First-principles data

ZnCd₂HgTe₄ (space group P-42m) by N12-SX (remark: doubtful: it includes the strain energy of another functional's geometry) -> energy of mixing from ZnHg3Te4 and ZnCd3Te4 in the P-43m structure 0.802 meV/atom